First-principles data

monoclinic ZnCdV2O7 (C2, #5); DFT-PBEsol; bulk modulus B 102 GPa
monoclinic BaCaCoN2 (C2/m, #12); MACE-MPA-0 (machine-learned potential); bulk modulus B 46 GPa
monoclinic Sc5AsSe5 (C2/m, #12); MACE-MPA-0 (machine-learned potential); bulk modulus B 62 GPa
tetragonal YAu4Sn (P4/mmm, #123); DFT-PBEsol; bulk modulus B 112 GPa
monoclinic HfPt2S2Se4 (C2/m, #12); rVV10; bulk modulus B 40 GPa
monoclinic Ba2Au6Tl5In (Pm, #6); SevenNet-l3i5 (machine-learned potential); bulk modulus B 34 GPa
orthorhombic La2AlSi (Amm2, #38); PET-OMAD-S (machine-learned potential); bulk modulus B 59 GPa
monoclinic FePd3Ag (C2/m, #12); EAM (force field); bulk modulus B 161 GPa
orthorhombic SrCd6ZnAg3 (Amm2, #38); DFT-PBEsol; bulk modulus B 65 GPa
tetragonal SrLa2 (I4/mmm, #139); AM05; bulk modulus B 22 GPa
triclinic TaV5Nb (P-1, #2); PET-OMat-S (machine-learned potential); bulk modulus B 164 GPa
monoclinic V6Mo (C2/m, #12); PET-MAD-S 1.6 (machine-learned potential); bulk modulus B 144 GPa
monoclinic Y2Ge2O7 (C2/m, #12); MACE-MPA-0 (machine-learned potential); bulk modulus B 120 GPa
orthorhombic TaCoTe5 (Cmcm, #63); rVV10; bulk modulus B 40 GPa
triclinic Al4Te4BrClI2 (P1, #1); MACE-MPA-0+D3(BJ) (machine-learned potential); bulk modulus B 13 GPa
orthorhombic RuCoNiCu2Al5 (Amm2, #38); DFT-PBEsol; bulk modulus B 169 GPa